DFT results

With DFT-r2SCAN, we obtain for Co$_3$Hf$_2$Ni$_4$ (C2/m) a lead of parallel spins with both orders on one structure of -9.8 meV per magnetic atom, a change of the lead of parallel spins for each 1% more volume of 0.53 meV per magnetic atom, a size of the moments with parallel spins over that in the opposed order of 1.05 and an excess volume of parallel spins over the opposed order of 0.11 %.